near-interface H_i at the GaN(0001)/Al₂O₃ interface, 5.1 Å into the amorphous Al2O3 from interface 1, the Ga face, (0001), of GaN against Al2O3, bonded to 1 O at charge +1, bonded to 1 Al at charge -1, Fermi level at the VBM of GaN, against H2 molecules by r2SCAN (remark: one site in one model; the H stays a proton, with its electrons on the stack's own atoms; not checked against measurements) -> formation energy for a defect charge of 0 2.28 eV
interstitial F in amorphous In-Ga-Zn oxide (In:Ga:Zn = 3:1:2), at a site where it rests at charge -1 as a fluoride ion, with F bonded to In at 2.17 Å, In at 2.26 Å, Fermi level at the conduction band minimum, against ½F2 by DD-PBE0 (remark: a learned potential made the glass; not checked against measurements; one site in one model) -> energy of formation for charge state -1 -4.05 eV